Calculated properties

r²SCAN+D3(BJ) predicts that a neutral Se vacancy (site 1 of 3) in Bi4Se3Te3 [Cm] (30-atom cell) has a mean outward shift of the defect site's first shell of neighbours of -0.112 Å and a largest shift of a host atom of 0.261 Å.
GGA-PBEsol predicts that a neutral gallium monovacancy (V(Ga)) (site 1 of 2) in Al1 Ga2 In1 O6 [R3] (40 atoms/cell) has a mean outward shift of the defect site's first shell of neighbours of 0.155 Å and a largest shift of a host atom of 0.186 Å.
GGA-PBE gives neutral antisite phosphorus on the aluminum sublattice (P(Al)) in Al1 Ga1 N1 P1 [R3m] (28 atoms/cell) (remark: doubtful: the result may have an error that comes from the set-up or the analysis) a mean outward shift of the defect site's first shell of neighbours of -0.206 Å.
r²SCAN gives a neutral silicon monovacancy (V(Si)) (next to 1 Si and 3 Sn) in ordered Sn0.25Si0.75 [P3m1] (36 atoms/cell) a mean outward shift of the defect site's first shell of neighbours of -0.301 Å and a largest shift of a host atom of 0.402 Å.
DFT-LDA gives a neutral magnesium monovacancy (V(Mg)) (8-fold site) in ordered LiMg0.75Cd0.25 [R-3m] (32 atoms/cell) a mean outward shift of the defect site's first shell of neighbours of -0.149 Å and a largest shift of a host atom of 0.169 Å.
GGA-PBE gives a neutral zirconium monovacancy (V(Zr)) in Ge1 Hf1 S8 Zr2 [P-42m] (24 atoms/cell) a mean outward shift of the defect site's first shell of neighbours of 0.077 Å and a largest shift of a host atom of 0.208 Å.
r²SCAN gives a neutral aluminum monovacancy (V(Al)) (site 1 of 2) in defect chalcopyrite zinc aluminum selenide (35 atoms/cell) a mean outward shift of the defect site's first shell of neighbours of -0.424 Å and a largest shift of a host atom of 0.833 Å.
GGA-PBEsol predicts that a neutral chlorine monovacancy (V(Cl)) in Bi1 Cl1 O4 Sc2 [P4/mmm] (32 atoms/cell) has a mean outward shift of the defect site's first shell of neighbours of 0.001 Å and a largest shift of a host atom of 0.019 Å.
GGA-PBEsol gives a neutral tellurium monovacancy (V(Te)) (next to 3 Hg and 1 Zn) in Hg1 Se1 Te2 Zn2 [P3m1] (24 atoms/cell) a mean outward shift of the defect site's first shell of neighbours of -0.390 Å and a largest shift of a host atom of 0.723 Å.
GGA-PBEsol predicts that a neutral nickel monovacancy (V(Ni)) in Co1 Ni1 Pt1 [P3m1] (27 atoms/cell) has a mean outward shift of the defect site's first shell of neighbours of -0.010 Å and a largest shift of a host atom of 0.033 Å.
GGA-PBEsol predicts that a neutral nitrogen monovacancy (V(N)) in hafnium mononitride (HfN) [P6_3/mmc] (36 atoms/cell) has a mean outward shift of the defect site's first shell of neighbours of 0.026 Å and a largest shift of a host atom of 0.073 Å.
GGA-PBEsol gives a neutral nickel monovacancy (V(Ni)) in Mn3 Ni2 Si1 [Fd-3m] (24 atoms/cell) a mean outward shift of the defect site's first shell of neighbours of -0.042 Å and a largest shift of a host atom of 0.109 Å.